Task: estimate the r2SCAN+rVV10 result for Ba₄P₄Ti in P4₂/nmc.
Answer: electron band mass 0.70 m_e

Q: What does r2SCAN+rVV10 give for BiSe₆Sn₃ in P2₁/m?
A: The worst-axis ρ_0λ is 581 ×10⁻¹⁶ Ω m².

Task: estimate the r2SCAN+rVV10 result for ordered Cd₀.₂₅Zn₀.₇₅Se in Amm2.
Answer: elastic stiffness C11 101 GPa, elastic stiffness C12 33.7 GPa, elastic stiffness C13 52.6 GPa, elastic stiffness C22 104 GPa, elastic stiffness C23 54.5 GPa and elastic stiffness C33 83.5 GPa

Task: estimate the DFT (r2SCAN) result for Zr3Rh4Si4 in Immm.
Answer: Re(ε) at 633 nm 5.4 and ε_2 at 633 nm 22